Compound	Symmetry	System	Theory	Remark	Result	experiment
lutetium scandium titanium oxide (LuScTi₂O₇)	#5	-	AM05	doubtful	m_e* 3.52 mₑ	-
Cd₃Zn₂SSe₄	#44	(001) plane strained biaxially by +1.5%, remaining dimensions unchanged	PET-OMAD-S+D3(BJ) (machine-learned potential)	-	lowest zone-center optical phonon frequency (negative if imaginary) 37.29 cm^-1	-
Ni₂Mn₂Ba₂Sb₃As	#5	-	GGA-PBEsol	-	bulk modulus B_0 53 GPa	-
MnNb2Rh3	P4/mmm	-	SevenNet-l3i5 (machine-learned potential)	not the ground state; doubtful: it relaxed to a cell whose proportions differ from the given one's by over 8%	lowest zone-center optical phonon frequency (negative if imaginary) 59.26 cm^-1	-
La2GaSi2	P4/mbm	on the lattice of Y2GaSi2	HISS	-	calculated E_gap 0.00 eV	-
Co-Fe-Zn compound Co₂FeZn	#123	-	BLYP	-	enthalpy of formation 0.01 eV/atom	-
Ag₂MgSiS₄	#121	under 2 GPa pressure	r2SCAN meta-GGA	-	static relative permittivity 7.5	-
Ni5PtCo2	I4/mmm	-	vdW-DF-cx	doubtful: it includes the strain energy of another functional's geometry	enthalpy of formation 0.00 eV/atom	-
GaYO₂S	#99	-	r2SCAN meta-GGA	-	length of lattice vector a 3.723 Å; length of lattice vector c 5.559 Å; ρ_calc 4.798 g/cm³; average nearest-neighbor distance 2.091 Å	-
Pt	-	+2% strain applied along the [111] axis	GGA-PBEsol	-	resistivity ρ at 300 K 8.1 μΩ-cm	unstrained Pt (Fm-3m): resistivity 9.8 μΩ cm (293 K, conductivity)
Ag-Cu-In compound Ag₃CuIn₂	#6	shear strain of +0.75% between the [001] and [010] directions	r2SCAN meta-GGA	-	DOS within ~0.2 eV of E_F 0.256 states/eV per atom; E(ε) − E(0) 0.127 meV per atom; shear stress τ 0.277 GPa	-
Nb-Ta compound Nb₂Ta₃	#12	-	PET-OMat-S (machine-learned potential)	-	enthalpy of formation 0.00 eV/atom	-
AlInWO6	P312	+1% biaxial strain in the (10-10) plane	r2SCAN meta-GGA	-	mean atomic volume 10.6 Å^3/atom	-
Cs₃F₂Cl	#164	-	HSE06 hybrid DFT	-	calculated E_gap 6.28 eV	-
cesium osmium fluoride (CsOsF₆)	#166	-	HSE06 hybrid DFT	-	largest on-site spin moment 1.728 μB	-
palladium copper antimonide (PdCu₄Sb)	#216	shear strain of +3.38% between the [001] and [110] directions	r2SCAN meta-GGA	without LO-TO splitting	top zone-centre optical mode 328 cm^-1	-
TaRhAl	Imma	on the lattice of TaCuAl	GGA-PBEsol	-	lowest zone-center optical phonon frequency (negative if imaginary) -60.47 cm^-1	-
RbKO	F-43m	-	GGA-PBEsol	-	mean atomic volume 23.3 Å^3/atom	-
ruthenium silver bismuth oxide (RuAgBi₂O₆)	#146	-	r2SCAN meta-GGA	doubtful	mean atomic volume 14.0 Å^3/atom	-
B4PAs2Sb	Pmm2	+1% biaxial strain in the (100) plane, other dimensions held	PET-OMat-S (machine-learned potential)	-	E(ε) − E(0) 2.839 meV per atom; average in-plane stress (tensile positive) 3.110 GPa	-
ZnIn3SbTe4	P1	on the lattice of ZnIn3AsTe4	HSE06 hybrid DFT	-	lowest zone-center optical phonon frequency (negative if imaginary) 52.82 cm^-1	-
KTlI2	R3m	+1.5% uniaxial strain along [11-20]	GGA-PBEsol	-	static relative permittivity 9.9	-
Pd2AgZn	Fm-3m	at 16 GPa	optB88-vdW	-	DOS within ~0.2 eV of E_F 0.182 states/eV per atom; average electron speed at the Fermi level 9.674 10⁵ m/s	-
TiSi₃C₄	#160	-	r²SCAN+rVV10	doubtful: it includes the strain energy of another functional's geometry	enthalpy of formation -0.28 eV/atom	-
hafnium silicide (HfSi₂)	#63	in the NbSi₂ lattice	r²SCAN+SOC	-	DOS within ~0.2 eV of E_F 0.186 states/eV per atom	-
B₃As₂Sb	#44	-	GGA-PBEsol	-	mean atomic volume 15.0 Å^3/atom	-
TaLaN₂O	#26	-	r²SCAN+rVV10	-	enthalpy of formation -2.31 eV/atom	-
Ti2Te	P63/mmc	-	HISS+SOC	-	mean atomic volume 19.5 Å^3/atom	-
Cd2SnGeP4	I-4	+3.6% biaxial strain in the (100) plane, other dimensions held	MACE-MPA-0+D3(BJ) (machine-learned potential)	-	E(ε) − E(0) 27.37 meV per atom; average in-plane stress (tensile positive) 4.620 GPa	-
scandium platinum oxide (Sc₃PtO)	#221	-	GGA-PBEsol	-	mean atomic volume 15.7 Å^3/atom	-
zirconium titanium nitride (ZrTi₂N₃)	#187	-	GGA-PBEsol	-	second-order elastic constant C33 605.3 GPa; second-order elastic constant C44 93.25 GPa; ν_H 0.276; longitudinal acoustic velocity (polycrystalline average) 8.704 km/s; shear sound speed (polycrystalline) 4.841 km/s; elastic Debye temperature θ_D 741.7 K	-
YSeH	#194	-	WC	-	enthalpy of formation -1.60 eV/atom	-